First-principles data

crystal	theory	remark	log10 of the compensating charge per cm³
Ta-doped WS2 (10^19.3 cm⁻³) grown at 900 °C with an anion share of 0	HSE06 defect energies with mass action	an upper limit	12
Li-doped Cu2O (10^19 cm⁻³) grown at 1020 °C with an anion share of 0.25	HSE06 defect energies in mass-action equilibrium	-	14.97
Ge, doped with 10^19 cm⁻³ Ga, grown at 900 °C	VASP (PBEsol)	an upper limit	12